## Rb2CaCl2I2 (space group I4/mmm), under an applied pressure of 3 GPa
LAK results
V/N: 34.1 A^3/atom

## Cd3HgSe4 (space group R3m)
HSE06 results
formation energy per atom: -0.65 eV per atom

## In4Ga2P3As3 (space group P3m1), at 4 GPa
LDA results
V/N: 23.0 A^3/atom

## BaSrSi (space group F-43m)
AM05 results
formation energy per atom: -0.28 eV per atom

## Cd2Al2Se5 (space group P-3m1)
r2SCAN+D3(BJ) results
V/N: 24.3 A^3/atom

## Mo2WH3 (space group Cmcm)
r2SCAN-L results
V/N: 8.8 A^3/atom

## Mo3AlNi2 (space group P3m1)
PBEsol+DMFT results
maximum dynamically screened moment of a d shell in the paramagnetic state: 0.123 μB
max. instantaneous d moment: 1.776 μB
quasiparticle mass enhancement 1/Z: 1.296

## Cd2Zn3S2Te3 (space group R3m), under an applied pressure of 0.5 GPa
HSE06 results
cell parameter a: 4.250 Å
cell length c: 52.36 Å
calculated density: 5.279 g/cm³
mean nearest-neighbor separation: 2.553 Å
shortest Zn–neighbor distance in the first coordination shell: 2.333 Å
maximum first-shell bond length around zinc: 2.638 Å